Computed values

According to r²SCAN molecular dynamics, one impact of a neutral 25 eV Ar atom on reconstructed variant of F-bearing amorphous Al$_2$O$_3$ (incident along the normal, aimed at a point 0.1 Å from the highest Al atom, on a line that passes 0.84 Å from F 1.3 Å above the top and 0.10 Å from Al at the top, slab at 0 K) (remark: one trajectory, not a mean; a learned potential made the glass) has a maximum recoil energy of any F target atom of 12.47 eV.
At the r²SCAN molecular dynamics level, one impact of a neutral 50 eV Ar atom on fluorinated m-HfO$_2$($\bar{1}$11) (18.3 F nm⁻²) after 4.6 nm⁻² O → 2 F exchanges (incident along the normal, on a line that passes 0.85 Å from F 2.1 Å below the top and 1.61 Å from Hf 2.9 Å below the top, slab at 0 K) (remark: one trajectory, not a mean) shows a maximum recoil energy of any F target atom of 14.73 eV.